Computed values

According to PET-OMat-S (machine-learned potential), Pt6CoIrSi8 [Cm] has a B0 of 184 GPa.
According to PBE0@PBE, the (10-10) surface of aluminium nitride (AlN) (thickness t = 5.4 Å) has a CBM depth below vacuum of 2.5 eV. When AlN (P63mc) is measured, the electron affinity is 1.9 eV.
At the DFT (r2SCAN) level, a neutral vacant indium site (next to 4 P) in In3P2As [P3m1] (supercell size: 24 atoms, reference: pure elements) (remark: doubtful) shows a defect formation enthalpy ΔHf of 4.6 eV.
At the HSE06@PBE level, neutral interstitial silicon in BaSi6N8O [Imm2] (32 atoms per supercell) shows a theoretical width of the largest electronic gap close to EF of 1.916 eV and a theoretical energy gap between occupied and unoccupied states of 1.916 eV.
At the rev-vdW-DF2 level, the (001) surface of PtSn4 [Ccce] (6.4 Å film) (remark: doubtful: it includes the strain energy of another functional's geometry) shows an E_surf of 0.8 J m-2.
At the PBE+D3(BJ) level, WMoS2Te2 [Pm] shows an a of 6.137 Å, a b-axis length of 3.253 Å, a c of 12.99 Å and a β (conventional cell) of 100.7 degrees.
At the DFT (PBE) level, a neutral selenium-on-tellurium antisite defect (6-fold site) in a sheet of Sc2SeTe2 (35 atoms per supercell) (remark: doubtful) shows an ionisation energy of 5.5 eV.
According to DFT (PBEsol), ordered GaP0.25Sb0.75 [Cm] has a formation energy per atom of -0.2 eV per atom.
At the DFT (PBEsol) level, carbon on the nitrogen site (next to 1 Ga and 3 In) in In2GaN3 [P6_3mc] (x_C = 16.7%) (remark: doubtful) shows a total magnetic moment per cell of 0.205 μB and a largest on-site spin moment of 0.092 μB.
According to PBE+D3, the (11-20) surface of InBPSb [P3m1] (thickness t = 3.9 Å) has a CBM depth below vacuum of 4.0 eV.
At the PBE+D3(BJ) level, a neutral vacant selenium site in MnBi2Se2Te2 [R-3m] (28 atoms per supercell) shows a total magnetic moment per cell of 20 μB and a largest on-site spin moment of 4.290 μB.
According to SevenNet-0 (machine-learned potential), a sheet of ZrTiTeSe3 has a formation energy per atom of -1.1 eV per atom.
At the DFT (PBE) level, the (001) surface of MnP-type nickel monogermanide (thickness t = 8.8 Å) shows a work function of 4.5 eV.
According to DFT (LDA), BaSrHfZrO6 [P4/nmm] (remark: doubtful: it includes the strain energy of another functional's geometry) has a BaSrHf2O6–BaSrZr2O6 mixing energy (P4/mmm endmembers as reference) of -0.219 meV atom⁻¹.
At the DFT (r2SCAN) level, the (001) surface of MoFe2B4 [Immm] (thickness t = 18.7 Å) shows a total magnetic moment per atom of 0.4 μB/atom.
According to DFT (r2SCAN), RuCuAl2 [P4/mmm] has an atomic volume of 13 Å^3/atom.
According to DFT (r2SCAN), a neutral niobium-on-tantalum antisite defect (site 3 of 5) in Ta5NbN6 [Pm] (supercell size: 24 atoms, reference: pure elements) has a defect formation enthalpy ΔHf of 0.0 eV.
At the DFT (PBEsol) level, the (10-10) surface of C14 Laves phase Mg2Cu3Si (thickness t = 12.9 Å) shows an E_surf of 1.4 J m-2.
According to DFT (PBEsol), lithium on the beryllium site in chalcopyrite BeGeP2 (1/8 substitution) has an a of 5.184 Å, a c of 10.51 Å, a doped-site bond distance d_avg, averaged over the 4 nearest neighbours of 2.313 Å and a relative variation of the volume per atom of 1.458 %.
At the DFT (r2SCAN) level, a neutral aluminum-on-indium antisite defect (site 3 of 3) in In5AlP6 [P-4m2] (24 atoms per supercell) shows a theoretical width of the largest electronic gap close to EF of 1.312 eV and a theoretical energy gap between occupied and unoccupied states of 1.312 eV.
According to MACE-MPA-0 (machine-learned potential), a neutral In-on-Ga antisite in In3GaPAs3 [Pmm2] (32-atom cell, from the pure elements) has a defect formation enthalpy ΔHf of 0.2 eV.
At the SCAN level, neutral interstitial lithium in ordered Sc0.75In0.25N [Pmmm] (supercell size: 32 atoms, reference: pure elements) (remark: doubtful: it includes the strain energy of another functional's geometry) shows a defect formation enthalpy ΔHf of 2.7 eV.
At the optB86b-vdW level, IrPtO4 [Cmmm] shows a total magnetic moment per atom of 0.0 μB/atom.
According to r²SCAN+rVV10, ordered W0.75Mo0.25Te2 [Pm] has a density of states within about 0.4 eV of the Fermi energy of 0.270 states/eV per atom.